r2SCAN+rVV10 predicts that the etch step (*O)3Si(CH3) + HCl(g) → (*O)2SiCl(CH3) + *OH (HCl breaking the Si-O back bond) on amorphous SiO2 surface bearing 4.1 Si-CH3 groups per square nanometer (four-coordinate Si site, Si-O = 1.62/1.64/1.67 Å and Si-C = 1.85 Å in the initial state, 1.62 Å bond dissociates, 1.45 nm² periodic cell) (remark: not checked against measurements; may include the release of crowding strain; one patch of a glass that a learned potential made; one site of one small amorphous model) has an E_rxn (product minus isolated reactants) of 0.61 eV.